First-principles data

r²SCAN+rVV10//rev-vdW-DF2 gives the reaction MoH(Cp)* → Mo(Cp)* + H* on Mo(321) (remark: the same calculation in rev-vdW-DF2 missed its lab check) a forward activation barrier from the adsorbed reactant of 0.18 eV.
RPBE//rev-vdW-DF2 gives NHN* → NH* + N* on Ru(0001) a forward activation barrier from the adsorbed reactant of 0.76 eV.